Computed values

Calculations on the product complex of the gas-phase ligand exchange Ru(CH2CHCH2)2(cod) + BH3 → RuH(CH2CHCH2)(cod) + BH2CH2CHCH2 (singlet; cod: 1,5-cyclooctadiene) with r2SCAN-D4//ωB97X-D3(BJ) (remark: not checked against measurements) yield an enthalpy minus the summed enthalpies of the isolated reactants, all at 298 K of -101.4 kJ mol⁻¹.